GGA-PBEsol run on ordered Sn0.125Ge0.125Si0.75 (Amm2) finished: energy of mixing from GeSi3 and SnSi3 in the Cmcm structure = -4.786 meV/atom